Simulation summary

Crystal; Symmetry; System; Functional; Calculated band gap [eV]
V3Sb7; Im-3m; on the lattice of Mo3Sb7; revTPSS; 0.0